## first transition state for W–O bond cleavage in WO2(OH)-OWO2OH (WO3 cluster model) by H3PO4 in water, no further explicit waters, etchant at 1 mol/L, a path on which the metal first binds the new group; at this point: W-O forms
ωB97M-V/SMD//B3LYP-D4 results
W-O Wiberg bond order (bond to the leaving group): 0.79
intrinsic atomic orbital partial charge on the central tungsten atom: 2.15 e
net atomic charge of the leaving O from IAO population analysis: -0.80 e
Wiberg index for the partially formed W-O bond: 0.04